DFT results

Formula  Symmetry  Case  Method  Remark  FWHM at 300 K of the luminescence from hole capture by a centre of charge +1 [eV]
wolframite-type ScTaO4  P2/c  O vacancy, site 4g at 0.28 0.39 0.06  DFT-HSE06  further charges may be stable  0.71